Computed values

Formula	Space group	Case	Theory	Remark	Result
Al(C2H5)3I* → Al(C2H5)3* + I* step on the Al-terminated γ-TiAl(110) slab	-	-	harmonic transition-state theory on RPBE//rev-vdW-DF2	only an estimate, as no saddle converged; further bonds break past the saddle	lg(k_fwd/s⁻¹) at 200 °C 8.0; lg(k_fwd/s⁻¹) at 300 °C 8.8; lg(k_fwd/s⁻¹) at 400 °C 9.4; log10 of the site-normalized backward rate constant in s⁻¹ at unit coverages, 300 °C 11.0
hexafluoroacetylacetone (enol) adsorbed on diamond(100)-(2×1), with one H on each dimer atom	-	molecularly adsorbed at 0.99 per nm²	HSE06-D3//r2SCAN+rVV10	not checked against measurements	energy of adsorption, negative when adsorption is favorable -0.43 eV
the aqueous cleavage of the Si-N bond of Si(NHSiH3)3-NH2 (a cluster model of silicon nitride) by water (helped by F⁻)	-	3 further explicit waters, etchant at 1 mol/L, associative path	B3LYP-D4/C-PCM	this method missed its lab check; ωB97M-V's Si-N barriers are far below those from measured etch rates	Gibbs free energy rise ΔG (25 °C, between the two barrier-defining points of ωB97M-V) 99.1 kJ mol⁻¹
the aqueous cleavage of the Si-C bond of Si(OH)3-C2H5 (a cluster model of a low-k film, as made or after a plasma) by F⁻	-	3 further explicit waters, etchant at 1 mol/L, associative path	r2SCAN-D4/SMD//B3LYP-D4	this method missed its lab check	free energy of the pre-reaction complex with respect to the isolated reactants at 25 °C 8.8 kJ mol⁻¹; free energy of the Si–F bond-forming transition state TS1 relative to the isolated reactants at 25 °C 56.3 kJ mol⁻¹; free energy ΔG of the reaction intermediate referenced to infinitely separated reactants (adduct, 25 °C) 48.8 kJ mol⁻¹; ΔG of TS2 vs. separated reactants (Si–C cleavage + H transfer, 25 °C) 154.0 kJ mol⁻¹; Gibbs free energy of the product complex relative to the separated reactants at 25 °C -76.5 kJ mol⁻¹
copper	Fm-3m	isolated 3.1 nm thick (111) slab, 15 atomic planes, ordered array of 9 N adatoms per nm² on the upper surface	DFT (r2SCAN)	the adsorbed layer is unstable against desorbing as molecules	adsorption height of N relative to the highest film atom 0.99 Å; shortest N–Cu adsorbate–substrate distance 1.81 Å
the aqueous cleavage of the Hf-O bond of Hf(OH)3-OHf(OH)3 (a cluster model of HfO2) by HBr	-	3 further explicit waters, etchant at 1 mol/L, its parts already together, a path on which the metal first binds the new group	PBE0-D3(BJ)/SMD//B3LYP-D4	this method missed its lab check; the change with temperature is unreliable; the metal has fewer neighbors than in many solids, so may react far more easily than its film; the metal may hold too few waters; ωB97M-V's barriers on metals are below measured ones; forms with a further bridge, which can be much lower, were left out	log10 of the Eyring rate constant per bond (s⁻¹) at 80 °C and 1 M preassociated etchant 5.5
otherwise H-saturated 2×1 Si0.5Ge0.5(001) surface	-	band of the rock of SiH3 bonded to Si (mixed with the motion of the slab's own bonds; 4 modes per cell) at the reacting site after the step Si2H6(g) → SiH3* + SiH3* (at the two atoms of one dimer (bare Si and bare Si)), simulation cell of 2.5 nm²	r2SCAN+rVV10	the product may have lower forms	lowest harmonic frequency in the band 511 cm⁻¹; harmonic frequency ω of the band's highest-frequency mode 530 cm⁻¹
nickel monosilicide	Pnma	freestanding [010]-oriented nanowire, 0.8 nm in diameter,, 14 atoms/cell, cell formula Ni7Si7	RPBE on rescaled r2SCAN geometries	partly reconstructed from the ideal cut; functionals differ widely on its moments; its moments gain little, and may vanish with more k-points	largest local magnetic moment on any atom 0.00 μ_B
silicon-doped zinc blende AlN, 12.5% of cation sites, with vacancy compensation on 4.17% of cation sites	-	fully relaxed Al40Si6N48 supercell, one special quasi-random structure	DFT-LDA	not checked against measurements	a-axis length 4.319 Å
O interstitial in amorphous In2O3	-	at a site where it relaxes in charge state 0 to a peroxide ion, with O–In bonds of 2.12 and 2.20 Å on one O and 2.17 and 2.21 Å on the other	DD-PBE0	a learned potential made the glass; not checked against measurements, and a related check on crystals missed; a single hole may be bound too weakly; one site in one model	(0/-1) defect level below the bottom of the conduction band 0.11 eV; (-1/-2) defect level below the bottom of the conduction band 0.92 eV; (0/-1) defect level above the top of the valence band 2.56 eV; (-1/-2) defect level above the top of the valence band 1.74 eV
C15 Ni2Hf	Fd-3m	at the r2SCAN equilibrium geometry	LAK	-	average Fermi velocity 3.00 ×10⁵ m/s
CCHCHCCHCC adsorbed on the Rh(211) surface	-	-	r2SCAN+rVV10//rev-vdW-DF2	the same calculation in rev-vdW-DF2 missed its lab check; the slab's lower magnetic state isn't used	formation energy ΔEf with respect to gaseous CH4 and H2 7.74 eV